First-principles data

formula; space group; case; functional; remark; energy of formation [eV]
Fe5Ge; P-3m1; neutral Fe-on-Ge antisite, Fe-rich case, periodic cell with 36 atoms; DFT-r2SCAN; -; -0.32
C2SiW; R3m; neutral vacancy on the C sublattice (4-fold site), 28-atom simulation cell, with respect to the elemental phases; LAK; doubtful: it includes the strain energy of another functional's geometry; -0.13
SiGe; C2; neutral Si vacancy (site 1 of 3), 30-atom cell, Ge-rich; AM05; doubtful: it includes the strain energy of another functional's geometry; 2.96
AuCu7Sn8; P-3m1; neutral vacancy on the Sn sublattice (site 3 of 4), 48-atom simulation cell, with respect to the elemental phases; TM; doubtful: it includes the strain energy of another functional's geometry; 2.32
CoV5; Cmmm; neutral C in an interstitial position, Co-rich case, periodic cell with 36 atoms; BEEF-vdW; doubtful: it includes the strain energy of another functional's geometry; -0.26
As2Ga5InP4; C222; neutral Ga self-interstitial, 24-atom simulation cell, with respect to the elemental phases; r2SCAN+D3(BJ); -; 3.87
BiNbTi6; Amm2; neutral vacancy on the Ti sublattice (site 2 of 4), 32-atom simulation cell, with respect to the elemental phases; DFT-PBEsol; -; 1.40
AlCa2Zn7; P-4m2; neutral vacancy on the Ca sublattice, 30-atom simulation cell, with respect to the elemental phases; DFT-HSE06; doubtful: it includes the strain energy of another functional's geometry; 2.96
Al2Hf2Ni3Pd; P3m1; neutral Ni-on-Al antisite (next to 6 Ni), 32-atom simulation cell, with respect to the elemental phases; mBEEF; doubtful: it includes the strain energy of another functional's geometry; 1.64
Hf5MoN6; P-6m2; neutral vacancy on the Hf sublattice (site 3 of 3), 48-atom simulation cell, with respect to the elemental phases; PET-OMAD-S (machine-learned potential); -; 2.76
Sn4Ge9Si3; P1; neutral Si interstitial, 32-atom cell, from the pure elements; SG4; doubtful: it includes the strain energy of another functional's geometry; 1.45
Ru2VZn; P4/mmm; neutral vanadium-on-Ru antisite, 32-atom simulation cell, with respect to the elemental phases; MACE-MPA-0 (machine-learned potential); -; 0.36
AuGa2Se4; P-42m; neutral Ga self-interstitial, 28-atom simulation cell, with respect to the elemental phases; r2SCAN+rVV10; -; -1.88
In3Ga3N4As2; Cm; neutral Ga-on-In antisite (next to 1 N), 36-atom cell, from the pure elements; SevenNet-l3i5 (machine-learned potential); -; -0.86
ordered Mg0.25Cd0.75S0.5Se0.5; Amm2; neutral vacancy on the S sublattice (next to 2 Cd and 2 Mg), 32-atom simulation cell, with respect to the elemental phases; DFT-HSE06; -; 3.63
Zr7C2N5; C2/m; neutral N vacancy (site 1 of 3), 42-atom cell, from the pure elements; DFT-PBEsol; -; 3.28
C2ClCsN2Ni; I4/mmm; neutral vacancy on the Cs sublattice, 28-atom simulation cell, with respect to the elemental phases; TM; doubtful: it includes the strain energy of another functional's geometry; 4.42
Zr6RuSn2; P-62m; neutral H interstitial, 27-atom cell, from the pure elements; SOGGA; doubtful: it includes the strain energy of another functional's geometry; -0.87
Al2IrMo12Ni; Pmm2; neutral vacancy on the Al sublattice (site 1 of 2), 32-atom simulation cell, with respect to the elemental phases; DFT (LDA); doubtful: it includes the strain energy of another functional's geometry; 4.25
Cs2Sb; Pnma; neutral vacancy on the Cs sublattice (11-fold site), Cs-rich case, periodic cell with 48 atoms; TM; doubtful: it includes the strain energy of another functional's geometry; 1.17
LiO6ScTi2; R3; neutral Sc-on-Li antisite, 40-atom simulation cell, with respect to the elemental phases; r2SCAN+D3(BJ); doubtful: it includes the strain energy of another functional's geometry; -1.78
ordered MoS0.25Se1.5Te0.25; Pm; neutral vacancy on the Mo sublattice (site 3 of 4), 24-atom simulation cell, with respect to the elemental phases; r2SCAN+D3(BJ); doubtful: the cell, or its vacuum, may be too small for this result; 4.58
ordered PbS0.25Se0.25Te0.5; Pm; neutral vacancy on the Pb sublattice (next to 1 S), 32-atom simulation cell, with respect to the elemental phases; DFT-r2SCAN; doubtful; 1.81
ordered BiSbSe1.5Te1.5; -; neutral Sb-on-Te antisite (6-fold site) in a sheet, 20-atom simulation cell, with respect to the elemental phases; DFT-HSE06; -; 1.30